First-principles data

Calculations on La5Ir2Ge5 in C2/m with r²SCAN yield an occupation n_4s per Ge atom of 1.4, a barycentre of the filled part of the Ge 4s band referenced to the Fermi energy of -8.29 eV, an occupation n_4p per Ge atom of 2.9 and a barycentre of the filled part of the Ge 4p band referenced to the Fermi energy of -2.16 eV.
Calculations on tetragonal Sc3Ru5Si2 in P4/mbm, No. 127 with r²SCAN yield a R(450 nm) of 48 %, a R(550 nm) of 45 %, a R(633 nm) of 41 % and a R(650 nm) of 40 %.
Calculations on AuSbSe in Cm with r2SCAN+rVV10 yield a density of states at the Fermi energy of 0.22 per eV per atom.
Calculations on hexagonal ScPtIn in P-62m, No. 189 with r²SCAN yield an unscreened Drude plasma energy of 3.79 eV, a minimum Drude plasma frequency over polarization directions of 3.05 eV, a lowest plasmon excitation energy of 11.97 eV, an α_s (opaque sample) of 46 %, a visible light transmittance of a 10 nm film of 22 % and a bandwidth of hyperbolic dispersion of 0.00 eV.
With r2SCAN+U, we obtain for orthorhombic Cu3CoO6 in Cmmm, No. 65 a modulus of elasticity in shear of 67.3 GPa, a modulus of elasticity of 180 GPa, a ν of 0.34, a D_calc of 5.88 g/cm3, a hydrostatic bulk modulus of 180 GPa and a universal anisotropy index A^U of 0.51.
With r²SCAN, we obtain for TiAgAu2 in P4/mmm a Re(ε) at 633 nm of -7.5 and an ε″(633 nm) of 14.
With r2SCAN+rVV10, we obtain for monoclinic Au(AsF6)F in P21/c, No. 14 an occupation n_2p per F atom of 5.5 and a VBM-referenced center of mass of the occupied F 2p partial DOS of -4.01 eV.
Calculations on Sc5Rh4Si6 in Immm with r²SCAN yield a Sc 3d contribution to N(E_F) in states per eV per Sc atom of 0.63, a Rh 4d contribution to N(E_F) in states per eV per Rh atom of 0.39 and a Si 3p contribution to N(E_F) in states per eV per Si atom of 0.24.